{"formula": "Pd16C", "sg": "Im-3m", "xc": "r2SCAN", "formation energy from the elements [eV per atom]": 0.03}
{"formula": "FeRh36Sn23", "sg": "R3", "xc": "r2SCAN", "remark": "the magnetic order is undecided", "maximum magnetic moment on an individual atom [μ_B]": 3.48, "saturation magnetization [T]": 0.05, "abs((N_↑ − N_↓)/(N_↑ + N_↓)) at EF [%]": 2, "energy of the lowest non-ferromagnetic order relative to the ferromagnetic state [meV per magnetic atom]": 0.0}
{"formula": "Lu6In5SbO18", "sg": "Cm", "case": "carriers: both", "xc": "HSE06 with spin-orbit coupling where it matters, averaged at 300 K, over all directions", "avg. mh* at the HSE06 level [m_0]": 6.01}
{"formula": "Li2ZnSiS4", "sg": "I-42m", "xc": "r2SCAN+rVV10", "density [g/cm³]": 2.60, "energy relative to competing phases [meV atom⁻¹]": 22, "E_coh per atom [eV per atom]": 3.90}
{"formula": "La3VO6 (lanthanum vanadium oxide)", "sg": "Cmc21", "case": "(110) surface plane", "xc": "r2SCAN+U+rVV10", "E_surf [J/m^2]": 0.97}
{"formula": "LiAlSi (lithium aluminum silicide)", "sg": "F-43m", "xc": "r2SCAN", "bulk modulus B0 [GPa]": 67}
{"formula": "InGa32Al15O72", "sg": "P3", "xc": "HSE06", "calculated band gap with SOC [eV]": 5.32}
{"formula": "β-NaFeO2-type magnesium tin nitride (100) surface", "xc": "r2SCAN", "E_surf [J/m^2]": 1.78}
{"formula": "Dy2Rh3Si", "sg": "R-3m", "xc": "r2SCAN", "remark": "4f levels left out", "calculated electronic band gap [eV]": 0.00}
{"formula": "intermetallic PrIrSn2 (105) surface", "sg": "Immm", "xc": "r2SCAN", "workfunction [eV]": 4.07}
{"formula": "Cr3(PO4)2 (chromium(II) phosphate)", "sg": "P21/c", "xc": "r2SCAN+U+rVV10", "density [g/cm³]": 3.80, "energy relative to competing phases [meV atom⁻¹]": 56}
{"formula": "PdAu", "sg": "R-3m", "xc": "r2SCAN", "modulus of rigidity [GPa]": 43, "E [GPa]": 120}
{"formula": "γ-platinum dibismuthide", "xc": "rev-vdW-DF2", "density [g/cm³]": 12.87, "energy relative to competing phases [meV atom⁻¹]": 16, "Fermi-level density of states [per eV per atom]": 0.33, "experimental value": "PtBi2 (pyrite, Pa-3): density 13.526 g/cm³ (298 K)"}
{"formula": "intermetallic Ca2ZnBi2", "sg": "Cmc21", "xc": "r2SCAN+rVV10", "formation energy from the elements [eV per atom]": -0.79}
{"formula": "Sc6ReO12 (scandium rhenium oxide)", "sg": "R-3", "xc": "r2SCAN+rVV10", "cell volume per atom [Å^3/atom]": 11.2}
{"formula": "intermetallic Co4Al (231) surface", "sg": "I4/m", "xc": "r2SCAN", "workfunction [eV]": 4.70}